Computed values

## WAsBr, two-dimensional crystal, in-plane ε_xx = ε_yy = -0.5%
PW91 results
remark: doubtful
electronic density of states near the Fermi level (within about 0.2 eV): 0.215 states/eV per atom

## pyrite-type ZnSe2
PET-MAD-S 1.6 (machine-learned potential) results
E_f: -0.44 eV/atom

## yttrium boride (YB6) (No. 221)
LDA results
electronic density of states near the Fermi level (within about 0.2 eV): 0.117 states/eV per atom

## ordered W0.5Mo0.5Se2, two-dimensional crystal, uniaxial strain of +2.25% in the sheet plane, transverse to the shortest primitive vector
Stillinger-Weber (force field) results
remark: without LO-TO splitting
top zone-centre optical mode: 391 1/cm

## Sn2GeSb (Cm)
MS2 results
remark: doubtful: it includes the strain energy of another functional's geometry
E_f: 0.05 eV/atom

## Co3Ni4Cu intermetallic (No. 156), (10-10) biaxial strain, ε = -1%
PBEsol results
electronic density of states near the Fermi level (within about 0.2 eV): 1.119 states/eV per atom
spin polarization near the Fermi level: -71.18 %
maximum site-projected spin moment: 1.673 Bohr magnetons
energy relative to the unstrained structure: 2.725 meV per atom
average in-plane stress (tensile positive): -4.170 GPa

## AgAuPb4 intermetallic (No. 97)
PBE results
electronic density of states near the Fermi level (within about 0.2 eV): 0.386 states/eV per atom

## rhombohedral LaAlO3 (R-3c), +1% biaxial strain in the (11-20) plane
LDA results
lattice strain perpendicular to the (11-20) planes: -0.787 %